Calculated properties

DD-PBE0 predicts that the O-site N dopant in amorphous InGaZnO (In/Ga/Zn = 4/1/1) (mean over sites) (remark: a learned potential made the glass; not checked against measurements, and a related check on crystals missed) has a (-/+) defect level below the bottom of the conduction band of 0.81 eV and a (-/+) defect level above the top of the valence band of 2.16 eV.

ωB97M-V without VV10//ωB97X-D3(BJ) predicts that gaseous SiHBr2I (name: dibromoiodosilane) (remark: not checked against measurements) has an isotropic static electronic polarizability of 15.2 Å^3.